DFT results

With PET-OMat-S (machine-learned potential), we obtain for LaMn$_2$In$_2$B [P4/mmm, tetragonal] a volume of 18 Å³/atom.

With MACE-MPA-0+D3(BJ) (machine-learned potential), we obtain for S$_2$As$_2$O$_9$ [P2$_1$/c, monoclinic] (at 1 GPa) a lowest optical phonon at the zone centre (negative if imaginary) of 33.71 cm⁻¹.

Calculations on La2LuAlO6 [I4/m] with r²SCAN yield a mean electron mass of 0.73 m_e.

Calculations on NbV$_2$S$_5$Se [P3m1, trigonal] with r2SCAN+rVV10 yield a density of 4.297 g/cm³, a mean distance to the nearest neighbour of 2.415 Å, a lattice constant a of 3.328 Å, a lattice constant c of 17.49 Å and a mean distance from the V site to its 6 nearest neighbours of 2.373 Å.

Calculations on SiO$_2$ [Ia$\bar{3}$d, cubic] (+1.5% biaxial strain in the (111) plane) with GGA-PBEsol yield a lowest optical phonon at the zone centre (negative if imaginary) of 32.59 cm⁻¹, a mean electronic relative permittivity of 2.052, a long-wavelength refractive index (mean over directions) of 1.432 and a birefringence (extraordinary less ordinary index) of -0.010. Experimentally, unstrained SiO2 (amorphous) has a refractive index of 1.46 (glass). Experimentally, unstrained SiO2 (phase not stated) has an electronic permittivity of 2.3 (from n squared). Experimentally, unstrained SiO2 (quartz, P3121) has a size of the birefringence of 0.009 (amethyst quartz).

Calculations on Ge4Zn2O4Br3Cl [P1] (at 4 GPa) with evGW0@r2SCAN yield a calculated band gap of 3.3 eV.

With HSE, we obtain for LiBaOH [P4/nmm, tetragonal] a calculated band gap of 3.4 eV.

Calculations on SrZrO$_3$ [Pnma, orthorhombic] (+3% biaxial strain in the (100) plane) with GLLB-SC yield a mean electron mass of 0.73 m_e.

With GGA-PBEsol, we obtain for PdF2 [P42/mnm] (on the lattice of NiF2) a lowest optical phonon at the zone centre (negative if imaginary) of -190.5 cm⁻¹.

With r2SCAN+rVV10, we obtain for V$_2$SSe$_3$ [Pmn2$_1$, orthorhombic] (on the lattice of Sn2SSe3) a net moment of 0.4 μB/atom.

With r²SCAN, we obtain for Au$_2$AgPd$_7$Sn$_2$ [Cm, monoclinic] a calculated band gap of 0.0 eV.

With LAK, we obtain for 2H-ZnS (remark: doubtful: it includes the strain energy of another functional's geometry) an energy relative to the P3m1 structure of 2.54 meV/atom.